First-principles data

Q: What does DFT (PBEsol) give for tetragonal Ru2Si2Y [I4/mmm] (12 GPa)?
A: The volume change is -6.135 %.

Task: estimate the PET-OMAD-S+D3(BJ) (machine-learned potential) result for orthorhombic Mg2SSe [Ima2].
Answer: energy difference ΔE with respect to the P-4m2 ordered configuration 1.015 meV atom⁻¹

Q: What does LAK give for MgZnSe2 [P3m1]?
A: The calculated VBM–CBM gap is 2.70 eV.

Task: estimate the MACE-MPA-0 (machine-learned potential) result for trigonal As2GaN3 [P3m1].
Answer: min. optical phonon freq. at Γ (imag. as negative) -31.77 cm^-1

Q: What does DFT (PBE) give for tetragonal BaNb3O9Sr2 [P4/mmm]?
A: The calculated density is 5.975 g/cm³, the mean nearest-neighbour distance is 2.203 Å, the lattice constant a is 4.078 Å, the c lattice constant is 12.29 Å and the mean bond length between the Nb site and its 6 nearest neighbours is 2.042 Å.

Task: estimate the DFT (PBE) result for cubic PtSiTi [F-43m].
Answer: lattice constant a 5.902 Å, calculated density 8.758 g/cm³ and mean nearest-neighbour distance 2.556 Å

Q: What does DFT (PBE) give for cubic Cl6Li3W [Fm-3m]?
A: The DOS near EF (about ±0.2 eV) is 0.898 states/eV per atom.

Q: What does vdW-DF2 give for monoclinic CdMnTe2 [Cm]?
A: The maximum atom-resolved spin moment is 4.428 Bohr magnetons.